Computed values

crystal, system, functional, remark, ionisation energy on the higher-vacuum-level side [eV], IE (lower-E_vac face) [eV], EA (higher-vacuum-level surface) [eV], "electron affinity (E_vac − E_C), lower-E_vac surface [eV]", calculated band gap (counting any surface states) [eV]
a free-standing (001) film of 6 cation layers cut from antipolar orthorhombic (Pbca) Hf0.5Zr0.5O2, "indexed on a 10.0 × 5.2 × 5.1 Å cell, Hf and Zr in alternate planes, bare, doped with 2 N for O and 1 O vacancy per 53 Å² cell, dopants in the middle layers", one-shot HSE06 on r²SCAN+rVV10 orbitals and geometries, not checked against measurements; the doped film is only metastable; includes a lasting rearrangement of the host; the k-mesh can miss a band edge, 7.71, 7.23, 3.18, 2.70, 4.53